{"formula": "A15 IrV3", "sg": "Pm-3n", "case": "under uniaxial strain of -1.5% in the [001] direction", "xc": "r2SCAN+SOC", "density of states within about 0.2 eV of the Fermi energy [states/eV per atom]": 0.533, "ΔE vs. the undeformed cell [meV/atom]": 4.155, "uniaxial normal stress (compression negative) [GPa]": -6.636}
{"formula": "InAgRh2", "sg": "P4/mmm", "xc": "DFT-r2SCAN", "density of states within about 0.2 eV of the Fermi energy [states/eV per atom]": 0.890, "⟨vF⟩ [10⁵ m/s]": 3.754}